Within RPBE//rev-vdW-DF2, an overlayer of CH3C on Al-terminated NiAl(100) (1.0 nm² cell) (remark: not checked against measurements) is found to have a ΔEf per adsorbate at 7.0 nm^-2 vs. CH4(g) and H2(g), mean of 2.72 eV and a ΔEf per adsorbate at 8.0 nm^-2 vs. CH4(g) and H2(g), mean of 2.82 eV.